Calculated properties

crystal & case & method & remark & result \\
\hline
AlN (aluminum nitride) & S$_{\mathrm{N}}$–Ti$_{\mathrm{Al}}$, lowest-energy structure taken separately for each charge & HSE06 hybrid DFT & the pair may not be bound; not checked against measurements & defect level E(+2/+1) − E$_{v}$, hydrostatic strain with ΔV/V₀ = -1.5% 2.589 eV; defect level E(+2/+1) − E$_{v}$, hydrostatic strain with ΔV/V₀ = +1.5% 2.536 eV; thermodynamic transition level ε(+2/+1) relative to the valence band maximum under -2% biaxial strain in the (001) plane 2.750 eV; thermodynamic transition level ε(+2/+1) relative to the valence band maximum under +2% biaxial strain in the (001) plane 2.363 eV; thermodynamic transition level (+2/+1) relative to the valence band maximum, uniaxial stress along [100] giving -1% strain, energetically preferred orientation 2.589 eV; thermodynamic transition level (+2/+1) relative to the valence band maximum, uniaxial stress along [100] giving +1% strain, energetically preferred orientation 2.514 eV \\
4H-SiC & substitutional vanadium impurity at the Si site next to H at an interstitial site, lowest-energy structure taken separately for each charge & HSE06 hybrid DFT & not checked against measurements & defect level E(+2/+1) − E$_{v}$, hydrostatic strain with ΔV/V₀ = -1.5% 0.675 eV; defect level E(+2/+1) − E$_{v}$, hydrostatic strain with ΔV/V₀ = +1.5% 0.649 eV; thermodynamic transition level ε(+2/+1) relative to the valence band maximum under -2% biaxial strain in the (001) plane 0.667 eV; thermodynamic transition level ε(+2/+1) relative to the valence band maximum under +2% biaxial strain in the (001) plane 0.491 eV; thermodynamic transition level (+2/+1) relative to the valence band maximum, uniaxial stress along [100] giving -1% strain, energetically preferred orientation 0.610 eV; thermodynamic transition level (+2/+1) relative to the valence band maximum, uniaxial stress along [100] giving +1% strain, energetically preferred orientation 0.607 eV \\
low quartz (SiO$_{2}$) & C$_{\mathrm{O}}$–C$_{\mathrm{Si}}$, lowest-energy structure taken separately for each charge & HSE06 hybrid DFT & the supercell may bias an open shell's anisotropy; depends on the cell's size; not checked against measurements & defect level E(+1/0) − E$_{v}$, hydrostatic strain with ΔV/V₀ = -1.5% 3.354 eV; defect level E(+1/0) − E$_{v}$, hydrostatic strain with ΔV/V₀ = +1.5% 3.258 eV; thermodynamic transition level ε(+1/0) relative to the valence band maximum under -2% biaxial strain in the (001) plane 3.441 eV; thermodynamic transition level ε(+1/0) relative to the valence band maximum under +2% biaxial strain in the (001) plane 3.190 eV; thermodynamic transition level (+1/0) relative to the valence band maximum, uniaxial stress along [100] giving -1% strain, energetically preferred orientation 3.353 eV; thermodynamic transition level (+1/0) relative to the valence band maximum, uniaxial stress along [100] giving +1% strain, energetically preferred orientation 3.255 eV \\
sapphire (Al$_{2}$O$_{3}$) & Zr$_{\mathrm{Al}}$–H$_{\mathrm{i}}$, lowest-energy structure taken separately for each charge & HSE06 hybrid DFT & the supercell may bias an open shell's anisotropy; not checked against measurements & defect level E(0/-1) − E$_{v}$, hydrostatic strain with ΔV/V₀ = -1.5% 7.054 eV; defect level E(0/-1) − E$_{v}$, hydrostatic strain with ΔV/V₀ = +1.5% 6.928 eV; thermodynamic transition level ε(0/-1) relative to the valence band maximum under -2% biaxial strain in the (001) plane 7.092 eV; thermodynamic transition level ε(0/-1) relative to the valence band maximum under +2% biaxial strain in the (001) plane 6.685 eV; thermodynamic transition level (0/-1) relative to the valence band maximum, uniaxial stress along [100] giving -1% strain, energetically preferred orientation 7.000 eV; thermodynamic transition level (0/-1) relative to the valence band maximum, uniaxial stress along [100] giving +1% strain, energetically preferred orientation 6.926 eV \\